[DFT-PBEsol] ordered In0.5GaAl0.5O3 (R3, no. 146): lattice constant a = 5.065 Å, lattice constant c = 13.58 Å, density = 6.230 g/cm³, mean distance to the nearest neighbour = 1.931 Å
[DFT-PBEsol] RbH8InN4 (P4/n, no. 85), (001)-plane biaxial strain: -1.5%: lattice constant a = 7.477 Å, lattice constant c = 5.487 Å, density = 2.862 g/cm³, mean distance to the nearest neighbour = 1.242 Å, shortest distance from H to its first shell of neighbours = 1.028 Å, longest distance from H to its first shell of neighbours = 1.030 Å
[PBE+U] Cs2RbFeF6 (Fm-3m): lattice constant a = 9.384 Å
[DFT-PBEsol] alpha-cristobalite SiO2, uniaxial [001] strain of -2%: lattice constant a = 5.030 Å, lattice constant c = 6.896 Å, density = 2.287 g/cm³, mean distance to the nearest neighbour = 1.620 Å, shortest distance from O to its first shell of neighbours = 1.620 Å, longest distance from O to its first shell of neighbours = 1.621 Å; vs measured: unstrained SiO2 (cristobalite, P41212): density = 2.26 g/cm³ (X-ray density, phase in fly ash sintered at 1200 C, X-ray diffraction); unstrained SiO2 (α-cristobalite, P41212): a = 4.971, c = 6.928 Å